First-principles data

- MgN2Sn (space group I-42d, #122): r2SCAN with spin–orbit coupling intrinsic electrical conductivity in the a direction divided by the relaxation time at 900 K 0.0011 ×10¹⁸ per Ω m s, undoped electrical conductivity over relaxation time along the c axis at 900 K 0.0012 ×10¹⁸ per Ω m s
- CuSe2Cl (space group P21/c): r2SCAN with spin–orbit coupling (remark: The undoped crystal's own electrons and holes change the coefficient by 10 μV/K or more up to 10¹⁸ per cm³ at 600 K and up to 10¹⁹ at 900 K, and the second set's often at heavier doping and lower temperature too. Those values, of which some even have their sign reversed, hang on the gap, and on giving electrons and holes the same relaxation time. r2SCAN usually makes a gap too narrow. HSE06 gives these bands a gap of 1.52 eV) intrinsic electrical conductivity divided by the relaxation time at 600 K 0.0088 ×10¹⁸ per Ω m s, intrinsic electrical conductivity divided by the relaxation time at 900 K 0.14 ×10¹⁸ per Ω m s
- IrSiTe (space group P21/c): r2SCAN with spin–orbit coupling (remark: The undoped crystal's own electrons and holes change the coefficient by 10 μV/K or more up to 10¹⁸ per cm³ at 900 K, and the second set's often at heavier doping and lower temperature too. Those values hang on the gap, and on giving electrons and holes the same relaxation time. r2SCAN usually makes a gap too narrow. HSE06 gives these bands a gap of 1.51 eV) intrinsic σ/τ along the most conductive axis at 600 K 0.00038 ×10¹⁸ per Ω m s, intrinsic σ/τ along the most conductive axis at 900 K 0.027 ×10¹⁸ per Ω m s, σ_2/τ (undoped, 600 K) 0.00021 ×10¹⁸ per Ω m s, σ_2/τ (undoped, 900 K) 0.017 ×10¹⁸ per Ω m s, σ_3/τ (undoped, 600 K) 0.00015 ×10¹⁸ per Ω m s, σ_3/τ (undoped, 900 K) 0.013 ×10¹⁸ per Ω m s
- Bi2Ge3Te6 (space group R3m, #160): r2SCAN with spin–orbit coupling (remark: The undoped crystal's own electrons and holes change the coefficient by 10 μV/K or more up to 10²⁰ per cm³ at 300 K, up to 10²⁰ at 600 K and up to 10²⁰ at 900 K, and the second set's often at heavier doping and lower temperature too. Those values, of which some even have their sign reversed, hang on the overlap, and on giving electrons and holes the same relaxation time. r2SCAN can close a real gap. HSE06 gives these bands no gap) intrinsic electrical conductivity divided by the relaxation time at 300 K 11 ×10¹⁸ per Ω m s, intrinsic electrical conductivity divided by the relaxation time at 600 K 17 ×10¹⁸ per Ω m s, intrinsic electrical conductivity divided by the relaxation time at 900 K 22 ×10¹⁸ per Ω m s